First-principles data

compound  space group  method  shear modulus [GPa]  Young's modulus [GPa]
Sr2ZnGe3P6O24  P1, triclinic  r2SCAN  49  120